Calculated properties

| crystal | space group | system | functional | remark | result |
|---|---|---|---|---|---|
| amorphous InGaZnO4 generated with a cooling rate of 3 K/ps | - | Zn atom (with a share of the trapped electrons; neighbours O at 1.97, 2.04 and 2.16 Å; nearest metal Ga at 2.49 Å; 1.88 Å from the defect) at an O vacancy (charge 0; the missing O was bonded to 1 In, 1 Ga and 2 Zn; nearest metals Ga at 1.6 Å, Zn at 1.9 Å, Zn at 2.5 Å, In at 2.5 Å and Ga at 3.5 Å) | r²SCAN | a learned potential made the glass | s-electron gain inside the atomic sphere vs. the same atom with no defect 0.08 |
| amorphous SiO2 with 4.1 OH per nm² | - | reaction iPrOH → OiPr* + H* (by O-H scission, opening one of the surface's Si-O bonds; iPrOH = isopropanol), 1.45 nm² cell | rev-vdW-DF2//r2SCAN+rVV10 | r2SCAN+rVV10 missed its lab check on barriers; a higher saddle may lie on the way; a lower path may exist; one patch of a glass that a learned potential made; the slab has a lower form | energy barrier with respect to the adsorbed state 1.41 eV; apparent activation energy relative to the separated reactants 0.36 eV |
| an isolated pair of neutral Se and Sr atoms | - | lowest electronic state found, relative to the separate atoms | scalar-relativistic CCSD(T) | not checked against measurements | interaction energy at a separation of 0.8 Å 393.7 eV; interaction energy at a separation of 0.9 Å 255.4 eV; interaction energy at a separation of 1 Å 170.8 eV; interaction energy at a separation of 1.1 Å 115.3 eV; interaction energy at a separation of 1.2 Å 77.96 eV; interaction energy at a separation of 1.3 Å 52.68 eV |
| single gas-phase pair of neutral Si and Nb atoms | - | lowest state found, E(AB) − E(A) − E(B) | scalar-relativistic LDA | not checked against measurements | interaction energy at a separation of 0.5 Å 1112.0 eV; interaction energy at a separation of 0.6 Å 624.0 eV; interaction energy at a separation of 0.7 Å 381.5 eV; interaction energy at a separation of 0.8 Å 246.5 eV; interaction energy at a separation of 0.9 Å 161.6 eV; interaction energy at a separation of 1 Å 103.9 eV |
| gaseous FeF2⁻ | - | quartet, anion of: iron difluoride | ωB97X-D3(BJ) | - | harmonic vibrational frequency of mode 1 of 4 (ascending order) 143 cm⁻¹; harmonic vibrational frequency of mode 2 of 4 (ascending order) 146 cm⁻¹; harmonic vibrational frequency of mode 3 of 4 (ascending order) 493 cm⁻¹; harmonic vibrational frequency of mode 4 of 4 (ascending order) 622 cm⁻¹ |
| amorphous In-Ga-Zn oxide (In:Ga:Zn = 1:2:1) | - | Ga atom (with a share of the trapped electrons; neighbours O at 1.84, 1.91 and 1.97 Å; nearest metal In at 2.55 Å; 2.6 Å from the defect) at an O vacancy holding one H (charge -1; as H on metal; the missing O was bonded to 1 In, 1 Ga and 1 Zn; nearest metals In at 2.0 Å, Zn at 2.1 Å, Ga at 2.6 Å, Ga at 3.2 Å and Zn at 3.5 Å) | r2SCAN ΔSCF | not checked against measurements; a learned potential made the glass; metals trap two of the electrons, and in HSE06 such forms are almost never as stable as charge +1; includes a lasting rearrangement of the glass; without the cell's charged background, about 0.2 eV higher per unit of positive charge | Ga 2p core-level shift (CLS) from the mean Ga binding energy in the pristine film -0.46 eV |
| indium zinc oxide (amorphous, 1 In per 5 Zn) | - | O atom (bonded to 4 Zn; 2.21 Å from the defect) at an O vacancy holding two H (charge +2; as one H on metal and a hydroxyl; the missing O was bonded to 1 In and 3 Zn; nearest metals Zn at 1.9 Å, Zn at 2.2 Å, In at 2.3 Å, Zn at 2.8 Å and Zn at 3.1 Å) | r²SCAN | not checked against measurements; a learned potential made the glass; without the cell's charged background, about 0.2 eV higher per unit of positive charge; with the core hole its sign may differ | O 1s binding energy shift without final-state effects, relative to the O average in the defect-free film -0.31 eV; initial-state ΔBE(O 1s) vs. the same atom without the defect 0.09 eV |
| reaction Cu(hfac)2* → Cu(hfac)* + hfac* on Al-terminated θ-CuAl2(001) precovered with 0.5 hfac per nm² | - | 1.83 nm² cell, hfac: hexafluoroacetylacetonate | harmonic transition-state theory on r2SCAN+rVV10//rev-vdW-DF2 | the same calculation in rev-vdW-DF2 missed its lab check on clean surfaces' barriers; the surface itself rearranges; no saddle was found on the path; may be too fast, as any rise to the separated fragments isn't counted | common logarithm of the reaction probability per surface collision from the gas phase at 300 °C, layer blocking not included 0.0 |
| the aqueous equilibrium [Al(H2O)6]³⁺ + C2H4NO2⁻ ⇌ [Al(C2H5NO2)(OH)(H2O)4]²⁺ + H2O | - | ligand, in any protonation state: glycinate | r2SCAN-D4/SMD//B3LYP-D4 with 12 explicit outer waters | the same calculation in ωB97M-V/SMD missed its lab check; the method's mean absolute error on like measurements is 1.9 log units | log stability constant (log₁₀ K) at 25 °C 6.6 |
| ruthenium at the Σ13 (510)[001] symmetric tilt boundary of body-centered cubic Mo | - | one impurity atom per 0.76 nm² | RPBE | only its sign in r2SCAN was checked against measurements | Rice-Wang change in work of separation per solute atom, solute left in its as-cleaved position (negative if embrittling) -0.26 eV |
| As substituting for one Mo atom at a depth of 4.6 Å in Si-terminated hexagonal MoSi2(10-11) | - | - | BEEF-vdW on rescaled rev-vdW-DF2 geometries | the same calculation in rev-vdW-DF2 missed its lab check on pure metals | substitution energy E_sub with AsH3 gas minus 3/2 H2 as the As reservoir and solid Mo as the Mo reservoir 4.20 eV |
| a-Al2O3 surface, F surface density 7.2 nm⁻² | - | reaction Al(OCH3)* + F* + Si(CH3)3(OCH3)(g) → Al(OCH3)2* + SiF(CH3)3(g) at a top Al atom (originally bonded to 2 O and 2 F), in-plane supercell area: 1.11 nm2 | RPBE//r2SCAN+rVV10 | not checked against measurements; one patch of a glass that a learned potential made; the surface is metastable, as it has a lower form | reaction energy for uptake of the ligand -0.34 eV |
| dissociative electron attachment to gas-phase Rh(SiH3)(CO)4 forming SiH3⁻ and Rh(CO)4 | - | - | B2GP-PLYP-D3(BJ)//ωB97X-D3(BJ) | not checked against measurements | thermodynamic threshold energy at 0 K 1.70 eV |
| diamond cubic Si | Fd-3m | vacancy–H defect pair (V_Si–H_i), charge 0, spin 1/2, about Cs symmetry, nucleus: Si with 4 Si at 2.35 to 2.36 Å, 5.89 Å from the atom with the most spin | DD-PBE0 on HSE06 geometries | - | site spin magnetisation (Voronoi-cell integration) 0.016 electrons |
| transition state of the gas-phase silylation Ir(acac)(cod) + Si2H6 → Ir(SiH3)(cod) + SiH3OC(CH3)(CHC(CH3)(O)) | - | singlet path, step 2 of 2; acac: acetylacetonate, cod: 1,5-cyclooctadiene | ωB97X-D3(BJ) | - | Ir–O distance (bond broken in the reaction) 2.23 Å; MBO of the Ir–O bond that breaks in the reaction 0.36; scissile Si–Si bond distance 3.22 Å; MBO of the breaking Si–Si bond 0.07; Ir–Si separation for the bond created by the reaction 2.35 Å; Mayer bond order (MBO) of the Ir–Si bond created during the reaction 0.96 |
| amorphous In-Zn oxide (In:Zn = 1:2) | - | Zn atom (bonded to 4 O; 3.22 Å from the defect) at an O vacancy holding two H (charge 0; as two H on metals; the missing O was bonded to 4 In; nearest metals In at 2.3 Å, In at 2.6 Å, In at 2.6 Å, In at 2.8 Å and Zn at 3.0 Å) | HSE06 on r2SCAN geometries | such values missed their lab check; a learned potential made the glass | C_Q (e²qQ/h) of ⁶⁷Zn 43.0 MHz |
| Al5W | P6322 | - | r2SCAN with spin–orbit coupling | not checked against measurements | EPC constant λ 0.169; electron–phonon transport coupling parameter λtr for current along a 0.164; λtr along the c axis 0.181; logarithmic average phonon frequency ω_log 25.7 meV |
| O vacancy with added H and OH near the interface of amorphous SiO2 on amorphous InGaZnO4 (model 2) | - | 1.7 angstroms inside the SiO2 (amorphous) from interface 1 | HSE06 | one site in one model | net magnetic moment (spin only) in charge state 0 0.00 μB |
| IrAl | Pm-3m | interstitial Cl, most stable site, Cl next to 2 Al and 2 Ir, Cl taken from Cl2 gas | PBEsol on rescaled r2SCAN geometries | not checked against measurements; the real crystal is probably full of vacancies, unlike this ideal one; the small cell strains the interstitial, raising its energy | solution energy without ZPE correction 7.79 eV; impurity solution energy after r2SCAN zero-point correction 7.85 eV |
| H_i near the m-HfO2(001)/a-SiO2 interface | - | z = 3.4 Å into a-SiO2 (z = 0 at interface 2), nearest bonded atoms 1 O at q = +1 and 1 Si at q = -1 | HSE06 | one site in one model | net magnetic moment (spin only) in charge state -1 0.00 μB; shortest bond length of the H atom, to Si, charge state -1 1.46 Å; q_IAO(H), charge state -1 -0.17 e |
| reaction RuCp2* → Ru(cyclo[CCHCHCHCH])(Cp)* + H* on Ru(0001) precovered with 3.8 NH per nm² | - | periodic surface cell of 1.59 square nanometres | harmonic transition-state theory on RPBE//rev-vdW-DF2 | any barrier to entering the layer is left out; may be too fast, as any rise to the separated fragments isn't counted | common logarithm of the reaction probability per surface collision from the gas phase at 300 °C, layer blocking not included -12.9 |
| aqueous OH⁻ etch step that breaks the Ga-N bond of [Ga(OH)3-NH2]⁻ (model cluster for GaN in caustic solution) | - | extra explicit H2O: 3, etchant: 1 mol/L, reaction type: hydrolysis | ωB97M-V/SMD//B3LYP-D4 | this method missed its lab check; continuum solvation is poor at so high a charge; the metal has fewer neighbors than in many solids, so may react far more easily than its film; the metal may hold too few waters; ωB97M-V's barriers on metals are below measured ones | ΔE‡_elec(gas) contribution to ΔG‡ (25 °C) 279.4 kJ/mol; continuum solvation contribution to ΔG‡ at 25 °C -339.5 kJ/mol; zero-point correction to the Gibbs free energy barrier at 25 °C 17.2 kJ/mol; thermal enthalpy term in the activation free energy at 25 °C -4.5 kJ/mol; entropy term (-TΔS) of the free energy barrier at 25 °C 61.6 kJ/mol |
| bare Rh(111) | - | surface Rh atom (bonded to 9 Rh, and to Si of the adsorbate; 0.1 Å above the adsorbate-free surface's top heavy atom) beside reacted SiH3 (split into SiH (on Rh) and 2 × H (on Rh)), coverage 1.01 per nm² | r2SCAN+rVV10 | other products may be lower | shortest Rh–Rh bond 2.61 Å; longest Rh-Rh bond distance 2.79 Å; surface–adsorbate Rh–Si bond length 2.28 Å |
| gaseous SiH2FBr | - | name: bromofluorosilane | ωB97X-D3(BJ) | - | θ(H–Si–H) 113 ° |